Calculated properties

Crystal & Case & Method & Remark & Energy of the final state relative to the initial state [eV] \\
\hline
Si-centred dangling bond with O₂Si back-bonds near the interface of SiO$_2$ grown on Si(111) & 1.4 Å into the amorphous SiO2 from interface 1, total charge 0, reaction: Si• + HCl → Si-Cl + H & LC-ωPBE & one path at one site in one model; the released atom ends up bonded, not free; an end point may not be fully relaxed; the path dips below its start; not checked against measurements & -1.37 \\
near-interfacial V_O in Si$_{0.75}$Ge$_{0.25}$(001)/SiO$_2$/HfO$_2$ (Si$_{0.75}$Ge$_{0.25}$ pseudomorphic to Si) & 2.6 Å into the amorphous SiO2 from interface 1, the upper (001) face of Si0.75Ge0.25 against SiO2, total charge 0, reaction: among the atoms of Si-Si + H2O, a step that breaks Si-H and O-H and forms Si-H and O-H & HISS & one path at one site in one model; not checked against measurements & -0.01 \\
a Ga dangling bond (backed by two As and one O) near the interface of Al2O3 on cation-terminated In0.5Ga0.5As(001) & 0.5 Å into the In0.5Ga0.5As from interface 1, the upper cation-terminated (001) face of In0.5Ga0.5As against Al2O3, total charge 0, reaction: among the atoms of Ga-H + HCl, a step that breaks Cl-H and forms In-Cl, Al-O and H-H & HISS & one path at one site in one model; the H2 is bound to the site; an end point may not be fully relaxed; the products have a lower arrangement; not checked against measurements & -0.01 \\
O vacancy near the interface of SiO$_2$ on polar 4H-SiC surfaces & 5.2 Å into the amorphous SiO2 from interface 1, the Si face, (0001), of 4H-SiC against SiO2, total charge 0, reaction: Si-Si + NH3 → Si-NH2 + H-Si & DFT (r2SCAN) & one path at one site in one model; an end point may not be fully relaxed; the path dips below its start; the reactants have a lower arrangement; not checked against measurements & -1.59 \\
near-interface Ga dangling bond with three N back-bonds at SiO$_2$ on both polar faces of Al$_{0.25}$Ga$_{0.75}$N & 0.6 Å into the Al0.25Ga0.75N from interface 1, the metal face, (0001), of Al0.25Ga0.75N against SiO2, total charge 0, reaction: among the atoms of Ga-H + NH3, a step that breaks Ga-H, Ga-O and N-H and forms Al-N, Al-H, Ga-O and H-H & hybrid DFT (HSE06) & one path at one site in one model; the H2 is bound to the site; not checked against measurements & 1.20 \\
regular Si–N bond in the interfacial region of Si$_3$N$_4$ on Si(001) & 1.8 Å into the amorphous Si3N4 from interface 1, total charge 0, reaction: among the atoms of Si-N + H2, a step that breaks H-H and forms Si-H, Si-H and N-H & hybrid DFT (HSE06) & one path at one site in one model; not checked against measurements & 0.97 \\
regular Si-Ge bond near the interface of SiO2 on Ge(001) & 0.2 Å into the amorphous SiO2 from interface 2, total charge 0, reaction: Si-Ge + HF → Si-F + H-Ge & hybrid DFT (HSE06) & one path at one site in one model; an end point may not be fully relaxed; the path dips below its start; not checked against measurements & -0.30 \\
dangling bond of N3≡Ga• type near the GaN(0001)/Al$_2$SiO$_5$ interface & 0.9 Å into the GaN from interface 1, the Ga face, (0001), of GaN against Al2SiO5, total charge 0, reaction: among the atoms of Ga• + H2, a step that breaks H-H and forms Ga-H & LC-ωPBE & one path at one site in one model; the end was held apart, and is no minimum; not checked against measurements & 0.34 \\
near-interface Ga dangling bond with three N back-bonds at SiO$_2$ on both polar faces of GaN & 0.7 Å into the GaN from interface 1, the Ga face, (0001), of GaN against SiO2, total charge 0, reaction: among the atoms of Ga-Cl + H2O, a step that breaks Ga-O, Ga-O and Ga-Cl and forms Ga-Cl, Ga-O and Ga-O & DFT (r2SCAN) & one path at one site in one model; not checked against measurements & -0.37 \\
a regular Zr-O bond near the interface of amorphous ZrO2 on amorphous Al2O3 & 1.3 Å into the amorphous ZrO2 from interface 1, total charge 0, reaction: Zr-O + H2 → Zr-H + H-O & hybrid DFT (HSE06) & one path at one site in one model; an end point may not be fully relaxed; the path dips below its end; not checked against measurements & -0.47 \\
an O vacancy near the interface of GeO2 on Ge(001) & 0.6 Å into the amorphous GeO2 from interface 1, total charge 0, reaction: among the atoms of Ge-Ge + HCl, a step that breaks Ge-Ge and O-H and forms Ge-Cl, Ge-O, Ge-H and Ge-O & DFT (r2SCAN) & one path at one site in one model; may include a change elsewhere in the stack; not checked against measurements & -1.71 \\